Li3Fe3GeAs2 (space group P-62m) by r²SCAN → volumetric mass density 5.05 g/cm³, cohesive energy per atom 3.48 eV/atom, electronic DOS g(E_F) 0.397 per eV per atom
orthorhombic BaSc2OF6 (space group Cmmm) by r²SCAN → volumetric mass density 4.23 g/cm³, cohesive energy per atom 5.99 eV/atom